Simulation summary

Zn9Se8Cl2 (#115) | r²SCAN+rVV10 | ρ: 4.98 g cm⁻³ | energy above the lowest-energy combination of other phases: 9 meV per atom | E_coh per atom: 2.99 eV/atom
K3VO3(O2) (Cm) | r²SCAN | volume: 17 Å3/atom